DFT results

According to DFT-r2SCAN, Ca$_2$InIrO$_6$ (P2$_1$/c) has an elastic constant (C46) of 1.6 GPa. According to DFT-r2SCAN, Ag2HgSiSe2S2 (Fmm2) has a distance to the next valence band of 0.46 eV. At the r2SCAN+rVV10 level, C$_7$H$_5$MnNO$_5$ (P2$_1$/c) shows a nearest neighbours (H–O) of 0.98 Å, a nearest neighbours (H–C) of 1.08 Å, a nearest neighbours (C–O) of 1.25 Å, a nearest neighbours (N–C) of 1.34 Å, a nearest neighbours (C–C) of 1.38 Å and a nearest neighbours (Mn–O) of 2.13 Å. At the DFT-r2SCAN level, MnFeSi (P-62m) shows an absorption of a small sphere in water (400 to 700 nm) of 14 μm²/μm³ and an absorption of a small sphere in water (700 to 1350 nm) of 3.8 μm²/μm³.